Task: estimate the ωB97M-V//r2SCAN+rVV10 result for the etch reaction CuCl(s) + CH3CN(g) → CuCl(CH3CN)(g) of bulk CuCl (space group F-43m) (remark: only r2SCAN+rVV10 has a lab check's verdict).
Answer: overall reaction energy, normalized per atom removed 0.67 eV

Task: estimate the r2SCAN molecular dynamics result for the recoil ejection of ZnCl from the surface of bare a-InGaZnO₄ modified by 2:1 Cl-for-O replacement (0.9/nm²) (kick along the outward normal to the group ZnCl as a whole with ligands that it shared with its neighbours, which has 2 Zn-O, 1 Zn-Cl and 1 Cl-Zn bonds to the surface and whose Zn lies 1.37 Å below the highest atom, 1.16 nm² cell at 0 K, one trajectory after a recoil of 12.04 eV) (remark: a learned potential made the glass).
Answer: max. ZnCl restoring force 2.89 eV/Å, outward z-displacement of ZnCl at the point of maximum force 2.64 Å, off-normal angle of the ZnCl trajectory as it gets clear of the surface 44 deg, lateral KE of the ejected ZnCl as it comes clear 1.38 eV, rovibrational kinetic energy of ZnCl as it clears the surface 0.62 eV and kinetic energy of the substrate when the ZnCl group clears the surface 1.08 eV